Computed values

Al2Bi2HfPt4Zr3 [C2] by DFT-HSE06 (remark: doubtful: it includes the strain energy of another functional's geometry) → ΔE_mix vs. I-42d Zr2Pt2AlBi and I-42d Hf2Pt2AlBi -0.229 meV per atom